Simulation summary

| Compound | Space group | System | Theory | Remark | Result |
|---|---|---|---|---|---|
| Cl⁺ fragment ion production via e⁻ + TaOCl$_{3}$ → TaOCl$_{2}$ + Cl⁺ + 2e⁻ in the gas phase | - | - | ωB97M-V//ωB97X-D3(BJ) | not checked against measurements | 0 K thermochemical threshold energy 17.82 eV |
| S-site Cl in free-standing 2H-MoS$_{2}$ single layer | - | - | rev-vdW-DF2 | a further charge may be stable | stable charge state at midgap Fermi level 1 e |
| zinc-blende SiGe | F-43m | vacancy of Si next to interstitial H, an ordered alloy, charge 0, spin 1/2, about Cs symmetry | HSE06 | - | net unpaired spin on all germanium atoms combined 0.68 electrons; net unpaired spin on all hydrogen atoms combined 0.04 electrons; net unpaired spin on all silicon atoms combined 0.28 electrons |
| bcc Mo Σ5 (210)[001] symmetrical tilt grain boundary containing O | - | interstitial dopant, areal concentration 1.13×10¹⁸ m⁻² | r2SCAN + Landauer transport | this method missed its lab check on pure metals' clean boundaries; may not be converged | change in specific resistance relative to the clean grain boundary -0.024 fΩ m²; specific resistance 0.922 fΩ m²; R̄ 52.8 %; Landauer conductance per unit area 0.5723 ×10¹⁵ S/m² |